Simulation summary

At the r2SCAN on r2SCAN+rVV10 geometries level, a Mo atom (in ClMoO2; bonded to 2 O and Cl, and to 3 Mo of the surface) of reacted MoO2Cl2 (split into ClMo (on Mo), 2 × O (on Mo) and Cl (on Mo)) on uncovered (110) face of molybdenum (at a coverage of 0.89/nm²) (remark: other products may be lower) shows a Bader effective charge of molybdenum in the ground state of 0.92 e, a Bader charge of Mo with the core hole (hole charge included) of 0.53 e and a Bader electrons gained by the adsorbate upon core-hole creation (overestimates the charge transfer) of 1.28.